Compound  Space group  System  Theory  Remark  Result
Ag1 Cl3 Mg1  P3̄1m, #162  (112̄0)-plane biaxial strain: +2.4%, cell clamped out of plane  r2SCAN meta-GGA  without LO-TO splitting  top zone-centre optical mode 288 1/cm
W3SnSe4Te4  Pmm2  -  HSEsol  -  calculated energy gap 0.0 eV